Task: estimate the MACE-MPA-0 (machine-learned potential) result for Gd$_{3}$SnO in Pm$\bar{3}$m.
Answer: ΔE$_{f}$ -1.58 eV per atom

Task: estimate the rVV10 result for C$_{10}$H$_{6}$Br$_{2}$AgI$_{4}$N$_{2}$ in P$\bar{1}$ (remark: doubtful: a missing or small moment may come from starting with too little spin, or none).
Answer: ΔE$_{f}$ -0.07 eV per atom

Task: estimate the AM05 result for MnCo$_{4}$Al$_{5}$ in P4/mmm (remark: doubtful: it includes the strain energy of another functional's geometry).
Answer: ΔE$_{f}$ -0.51 eV per atom

Task: estimate the SCAN+rVV10 result for Cs$_{2}$PbF$_{2}$Br$_{4}$ in C2/m (remark: doubtful: it includes the strain energy of another functional's geometry).
Answer: ΔE$_{f}$ -1.80 eV per atom

Q: What does PET-OMat-S (machine-learned potential) give for CuScSe$_{2}$ in P3m1?
A: The ΔE$_{f}$ is -1.09 eV per atom.

Q: What does SevenNet-l3i5 (machine-learned potential) give for FePtPdNi in I-4m2?
A: The ΔE$_{f}$ is -0.10 eV per atom.

Task: estimate the HSE06 hybrid DFT result for Mg$_{3}$HgAu$_{2}$ in P4/mmm (remark: doubtful: it includes the strain energy of another functional's geometry).
Answer: ΔE$_{f}$ -0.48 eV per atom

Q: What does TM give for VPt$_{2}$S$_{2}$Se$_{4}$ in P$\bar{3}$m1 (magnetic ordering: ferromagnetic) (remark: doubtful: it includes the strain energy of another functional's geometry)?
A: The ΔE$_{f}$ is -0.50 eV per atom.